Calculated properties

Within LDA, a bilayer of α-In2Se3 (fourfold side up) on α-In2Se3 (fourfold side down) in AbBcA BaCcB stacking (under a vertical pressure of 8 GPa, sites lettered from the bottom, anions in capitals) (remark: not checked against measurements; rough, as the gap is nearly or fully closed; a layer's own planes slip at some shifts, so it may keep its form only by symmetry; the stacking is a saddle in r2SCAN+rVV10 once the layers' own planes may shear) is found to have a d_int (distance between the layers' facing atomic planes) of 2.229 angstrom, a dipole potential step (upper vacuum relative to lower vacuum) of 86.8 mV, a rigid-layer shear mode frequency of 28.1 1/cm, a LB mode frequency (rigid-layer approximation) of 49.5 1/cm and a mean on-site electrostatic potential of the top layer with respect to that of the bottom layer of 87.8 mV. an antiparallel bilayer of SnS2 in AbC AcB stacking (at +4% biaxial strain, sites lettered from the bottom, anions in capitals) was studied in LDA (remark: not checked against measurements), where its d_int (distance between the layers' facing atomic planes) equals 2.639 angstrom, its dipole potential step (upper vacuum relative to lower vacuum) equals 53.8 mV, its rigid-layer shear mode frequency equals 26.4 1/cm, its LB mode frequency (rigid-layer approximation) equals 37.2 1/cm and its mean on-site electrostatic potential of the top layer with respect to that of the bottom layer equals 54.0 mV. Within rev-vdW-DF2, a parallel bilayer of WS2 in AbA BcB stacking (at +1% biaxial strain, sites lettered from the bottom, anions in capitals) (remark: not checked against measurements; sensitive to the choice of valence shells) is found to have a d_int (distance between the layers' facing atomic planes) of 3.040 angstrom. an antiparallel bilayer of CdI2-type ZnCl2 on H-MoTe2 in AbA BaC stacking (stacking notation starts at the bottom, capitals mark anions, common in-plane lattice imposed on the layers) was studied in rev-vdW-DF2 (remark: not checked against measurements; sensitive to the choice of valence shells), where its d_int (distance between the layers' facing atomic planes) equals 3.370 angstrom. a monolayer of PtSe2 stacked on an identically oriented SnS2 monolayer in the AbC AbC arrangement (stacking notation starts at the bottom, capitals mark anions, common in-plane lattice imposed on the layers) was studied in optB86b-vdW (remark: not checked against measurements; sensitive to the choice of valence shells), where its d_int (distance between the layers' facing atomic planes) equals 2.816 angstrom. Within r2SCAN+rVV10, an AbA-BcB-stacked bilayer of Janus MoSSe (Se-Mo-S, bottom to top) on MoSe2 (stacking notation starts at the bottom, capitals mark anions, common in-plane lattice imposed on the layers) (remark: not checked against measurements) is found to have a d_int (distance between the layers' facing atomic planes) of 3.288 angstrom, a dipole potential step (upper vacuum relative to lower vacuum) of -772.9 mV, a rigid-layer shear mode frequency of 16.8 1/cm, a LB mode frequency (rigid-layer approximation) of 29.7 1/cm and a net electron gain of the top layer from the bottom layer of 1.22 ×10¹² cm⁻². a monolayer of SnS2 stacked on an identically oriented ZrS2 monolayer in the AbC AbC arrangement (stacking notation starts at the bottom, capitals mark anions, common in-plane lattice imposed on the layers) was studied in LDA (remark: not checked against measurements), where its d_int (distance between the layers' facing atomic planes) equals 2.753 angstrom, its dipole potential step (upper vacuum relative to lower vacuum) equals -39.4 mV, its rigid-layer shear mode frequency equals 22.2 1/cm and its LB mode frequency (rigid-layer approximation) equals 40.3 1/cm. rhombohedral-stacked bilayer BN (Ab Bc from bottom to top) (strain: +1% biaxial, stacking order: bottom → top, anions: uppercase) was studied in rev-vdW-DF2 (remark: not checked against measurements; sensitive to the choice of valence shells), where its d_int (distance between the layers' facing atomic planes) equals 3.284 angstrom. a bilayer of α-In2Se3-type Ga2Se3 (fourfold side up) on α-In2Se3-type Ga2Se3 (fourfold side down) in AbBcA BcAaB stacking (stacking listed bottom to top, anions in uppercase) was studied in rev-vdW-DF2 (remark: not checked against measurements; sensitive to the choice of valence shells), where its d_int (distance between the layers' facing atomic planes) equals 3.027 angstrom. AbC AcB-stacked antiparallel bilayer SnSe2 (2 GPa out-of-plane compression, bottom-to-top site notation, anions capitalized) was studied in rev-vdW-DF2 (remark: not checked against measurements; sensitive to the choice of valence shells), where its d_int (distance between the layers' facing atomic planes) equals 2.608 angstrom. parallel-stacked bilayer PtS2 (AbC AbC) (stacking listed bottom to top, anions in uppercase) was studied in r2SCAN+rVV10, where its d_int (distance between the layers' facing atomic planes) equals 2.773 angstrom, its rigid-layer shear mode frequency equals 23.7 1/cm and its LB mode frequency (rigid-layer approximation) equals 25.2 1/cm. a parallel bilayer of boron phosphide on WS2 in AbA Bc stacking (stacking notation starts at the bottom, capitals mark anions, common in-plane lattice imposed on the layers) was studied in rev-vdW-DF2 (remark: not checked against measurements; sensitive to the choice of valence shells), where its d_int (distance between the layers' facing atomic planes) equals 3.285 angstrom.